Simulation summary

[DFT (r2SCAN)] trigonal CHf2I2 (P-3m1, trigonal): compression modulus = 40 GPa
[r2SCAN+rVV10] tetragonal Ba7Bi3O2 (I4/mmm, tetragonal): density ρ = 6.44 g/cm^3, E_hull (compound itself excluded from the hull) = 17 meV atom⁻¹, crystal binding energy relative to isolated atoms = 4.14 eV per atom, electronic density of states at the Fermi level N(EF) = 0.38 per eV per atom
[DFT (r2SCAN)] orthorhombic Mg2O4Si (Cmc21, orthorhombic): calculated lowest direct bandgap = 5.75 eV [expt.: Mg2O4Si (forsterite, Pnma): band gap = 8.7 eV (300 K, normal-incidence specular reflectance)]
[DFT (r2SCAN)] hexagonal B6TaZr2 (P6/mmm, hexagonal): net magnetic moment μ = 0.00 μB per atom
[r2SCAN+U] KCuFe(PO4)2 (P21/c): calculated band gap = 1.70 eV
[hybrid DFT (HSE06)] tetragonal Co2InSbTa2 (P-4m2, tetragonal): calculated band gap = 0.81 eV
[DFT (r2SCAN)] cubic Ir2O7Sr2 (Fd-3m, cubic): inverse absorption coefficient α⁻¹ at 30.4 nm from time-dependent density functional theory = 13.3 nm, inverse absorption coefficient α⁻¹ at 58.4 nm from time-dependent density functional theory = 9.3 nm, R(30.4 nm) from TDDFT = 2.03 %, R(58.4 nm) from TDDFT = 5.6 %
[a learned potential, on a structure that the potential relaxed and DFT didn't] Ga2Zr3N5 (P3m1): V_MLIP (MLIP-relaxed geometry, not DFT-relaxed) = 11.88 Å³ per atom, energy of formation ΔEf from a machine-learned interatomic potential at the geometry optimized with that potential rather than DFT = -1.238 eV per atom, MLP-predicted formation energy with respect to competing phases for a structure relaxed by the MLP only, without DFT = 181 meV atom⁻¹
[DFT (r2SCAN)] monoclinic LaO4Ta (P21/c, monoclinic): density ρ = 7.78 g/cm^3, E_hull (compound itself excluded from the hull) = 6 meV atom⁻¹, crystal binding energy relative to isolated atoms = 7.39 eV per atom
[hybrid DFT (HSE06)] triclinic Bi2Ca2O12Ta2Ti (P1, triclinic): calculated lowest direct bandgap = 3.96 eV, calculated band-gap energy (incl. SOC) = 3.86 eV
[DFT (r2SCAN)] monoclinic Al4Gd4O11 (Pm, monoclinic): thermal-conductivity-weighted median phonon mean free path at 300 K from r2SCAN BTE calculations = 85.5 nm, relative weight of four-phonon processes in the scattering of heat-conducting phonons at 300 K (r2SCAN Boltzmann transport) = 4.7 %
[r2SCAN+rVV10] monoclinic AlSbSe (Pm, monoclinic): density ρ = 4.29 g/cm^3, E_hull (compound itself excluded from the hull) = 51 meV atom⁻¹, crystal binding energy relative to isolated atoms = 3.64 eV per atom